First-principles data

| crystal | space group | case | method | surface energy σ [J m⁻²] |
|---|---|---|---|---|
| Al2W3Si4 | C2 | (201) face | r2SCAN | 2.28 |